HISS predicts that the oxygen vacancy with added NH near the interface of monoclinic HfO2(001) on amorphous SiO2 (0.7 Å inside the m-HfO2 layer, measured from interface 1) (remark: one site in one model; the same calculation in HSE06 missed its lab check) has a thermodynamic transition level ε(+2/0) referenced to the valence band maximum of monoclinic HfO2 of 2.71 eV.